DFT results

Within DD-PBE0 on HSE06 geometries, a vacant O site (VO) in beta-gallium(III) oxide [C2/m] (charge +1, spin 1/2, on the O site with 3 Ga at a mean 1.91 Å, about Cs symmetry, nucleus: Ga with 3 O at 1.84 to 1.87 Å, with the most spin) (remark: this charge is never the stable one) is found to have a ⁶⁹Ga nuclear quadrupole coupling eQV_zz/h of 23.7 MHz and a Voronoi spin population of the atom of 0.452 electrons.

Antisite Ga on the N sublattice (GaN) in wurtzite gallium nitride [P63mc] (charge 0, spin 1, about C3v symmetry, nucleus: Ga with 4 Ga at 2.22 to 2.31 Å, part of the defect and with the most spin) was studied in DD-PBE0 on HSE06 geometries, where its ⁶⁹Ga nuclear quadrupole coupling eQV_zz/h equals -85.2 MHz and its Voronoi spin population of the atom equals 0.676 electrons.

Within hybrid DFT (HSE06), a Pt-for-Ga substitution (PtGa) in IGZO (InGaZnO4) [P2/m] (Ga and Zn ordered in rows, charge 0, spin 1/2, about Cs symmetry, nucleus: Ga with 5 O at 1.88 to 2.14 Å, 5.46 Å from the atom with the most spin) is found to have a ⁶⁹Ga nuclear quadrupole coupling eQV_zz/h of 7.11 MHz, a quadrupole asymmetry parameter of 0.43 and a Voronoi spin population of the atom of 0.001 electrons.